Simulation summary

## In4NPAs2 (space group Pm)
GGA-PBE results
remark: without LO-TO splitting
highest-frequency Γ mode without LO–TO splitting: 459 1/cm